Simulation summary

Sr$_2$Sc$_2$B$_2$O$_5$(BO$_3$)$_2$ [P$\bar{1}$, No. 2]; HSE06 hybrid DFT; theoretical least direct gap: 6.50 eV
Sr$_2$HoOsO$_6$ [I4/m, No. 87]; r2SCAN meta-GGA; volume: 14 Å³/atom
Ca$_2$Mg$_3$In [P6$_3$/mmc, No. 194]; r2SCAN meta-GGA; volume: 27 Å³/atom
NbBr3F2 [I-4]; r2SCAN+rVV10; magnetic moment: 0.0 μB/atom